Calculations on an Al-vacancy defect near the interface of pseudomorphically strained Al<sub>0.25</sub>Ga<sub>0.75</sub>N on GaN(0001) (d = 1.6 Å from interface 1 into Al<sub>0.25</sub>Ga<sub>0.75</sub>N, the Ga face (0001) of GaN against Al<sub>0.25</sub>Ga<sub>0.75</sub>N, 4-fold N coordination) with HSE06 (remark: one site in one model; the defect moves or rebonds away from this site; this method missed its lab check) yield an isotropic N-14 hyperfine coupling of the atom with the most spin (charge state +4) of 33.8 MHz.